{"formula": "rutile titanium(IV) oxide", "case": "vanadium atom occupying a titanium lattice site, charge -1, spin 1, about D2h symmetry, nucleus: Ti with 6 O at 1.89 to 2.00 Å, 2.92 Å from the atom with the most spin, mean of 2 alike", "xc": "r²SCAN on HSE06 geometries", "remark": "hardly checked against measurements for such a metal; in a test radical the isotropic part was over 25% off the all-electron value", "isotropic hyperfine parameter a for ⁴⁷Ti [MHz]": -1.29, "⁴⁷Ti anisotropic hyperfine coupling b (A∥ = a + 2b) [MHz]": -0.02}
{"formula": "tetragonal SrTiO3", "sg": "I4/mcm", "case": "Cr on Ti's site, charge +1, spin 1/2, about C1 symmetry, nucleus: Ti with 6 O at 1.83 to 2.09 Å, 3.94 Å from the atom with the most spin", "xc": "DD-PBE0 on HSE06 geometries", "remark": "hardly checked against measurements for such a metal; some of the distortion may be the host's own", "isotropic hyperfine parameter a for ⁴⁷Ti [MHz]": 0.63, "⁴⁷Ti anisotropic hyperfine coupling b (A∥ = a + 2b) [MHz]": -0.05}